Simulation summary

- interstitial C near the interface of SiO2 on 4H-SiC(1-100), 1.1 Å into the amorphous SiO2 from interface 1, bonded to 1 C + 1 O at charge +2, bonded to 1 O at charge -2, Fermi level at the VBM of 4H-SiC, against graphite: HISS (remark: one site in one model; includes a wider rearrangement of the stack; its rebonding leaves an atom further out short of a bond; not checked against measurements) formation energy (charge +1) -0.65 eV, formation energy (charge 0) 1.29 eV, formation energy (charge -1) 4.35 eV, formation energy (charge -2) 8.24 eV
- self-trapped holes (a peroxide at charge +2) in amorphous In-Ga-Zn oxide (In:Ga:Zn = 2:3:1), on atoms within a few Å of an O site at the top of the valence band, originally bonded to Ga at 1.86 Å, Zn at 1.88 Å, In at 2.06 Å, Fermi level at the conduction band minimum, against the perfect film: HISS (remark: a learned potential made the glass; not checked against measurements, and a related check on crystals missed; one site in one model) formation energy (charge +2) 4.24 eV
- O vacancy filled by one H in amorphous In-Al-Zn oxide, In:Al:Zn atomic ratio 3:1:2, mean over sites, Fermi level at the conduction band minimum, against ½O2 and ½H2: DD-PBE0 (remark: a learned potential made the glass; not checked against measurements) formation energy (charge +1) 3.60 eV
- near-interface V_As in a pseudomorphic Al0.25Ga0.75As/GaAs(001) heterostructure, 5.0 Å into the Al0.25Ga0.75As from interface 1, at a site bonded to 1 Al + 3 Ga, Fermi level at the VBM of GaAs, against grey As: HISS (remark: one site in one model; includes a wider rearrangement of the stack; not converged with the cell's size; not checked against measurements) formation energy (charge -2) 6.74 eV